At the r2SCAN+rVV10 level, Cs<sub>2</sub>ZnCo<sub>2</sub>Se<sub>4</sub> (P4<sub>2</sub>/nnm) shows a max. atomic moment of 2.29 μ_B, a J<sub>s</sub> of 0.00 T and an E(lowest non-FM order) − E(FM) of -102 meV per magnetic atom.
At the r2SCAN+U level, CdI2-type cobalt dioxide shows a max. atomic moment of 1.04 μ_B, a J<sub>s</sub> of 0.00 T and an E(lowest non-FM order) − E(FM) of -18.4 meV per magnetic atom.